Computed values

zircon (O4SiZr), vanadium on the zirconium site; DD-RSH-CAM (remark: this method missed its lab check on levels); 0–0 transition energy for electron capture starting from charge state 0: 5.49 eV; reorganization energy for electron capture by the q = 0 defect: 1.47 eV; average phonon energy ⟨ħω⟩ for electron trapping at a defect of charge 0: 73 meV; lower bound on the HR factor for electron capture at charge 0: 20.2; classical electron capture barrier ΔEb (initial charge 0): 2.75 eV; PL band maximum ħω_max for radiative capture of a CBM electron in charge state 0: 4.02 eV